Calculated properties

formula, case, functional, remark, mean length of the stretching bonds [Å], Cartesian force constant between the bond's two atoms (along the bond) [eV/Å²], share of the named motion in the band [%]
Q³ α-cristobalite SiO2(101) surface (4.9 SiOH nm⁻²), "band of the Si-O stretch of OH bonded to Si (mixed with the bend of OH bonded to Si; motion of the slab's own bonds; one mode per cell) at the reacting site after the step O-MoOCl3* + H2S → O-MoOCl2(SH)* + HCl (earlier: MoOCl4 binds at O-H and loses Cl as HCl), computational cell 1.6 nm² in area", r²SCAN+rVV10, the product may have lower forms, 1.631, 26.0, 53